DFT (r2SCAN) gives a (301) slab of AgInSiSe4 [I-4] a surface energy of 0.4 J/m².
DFT (r2SCAN) gives the (102) surface of AcWO4Cl [P21/c] (remark: perhaps lowered by a distortion) a surface energy of 0.5 J/m².
DFT (r2SCAN) gives AlNb2N3 [P63/mmc] a bulk modulus of 316 GPa.
DFT (r2SCAN) gives the (112) surface of Cu2NiSi [I-4m2] (no spin) a work function of 5.0 eV.
DFT (r2SCAN) gives a (10-1) slab of ordered PtSn0.25Si0.75 [P21] a work function of 4.6 eV.
DFT (PBEsol) predicts that the (211) surface of MgZrRh2 [Fm-3m] has a surface energy of 2.2 J/m².
HSEsol predicts that GdAg15Al7[BO3(OH)](BO4)7 [P1] has a calculated band gap of 2.4 eV.
DFT (r2SCAN) gives AlSi2As [I-42d] an energy of formation of 0.1 eV per atom.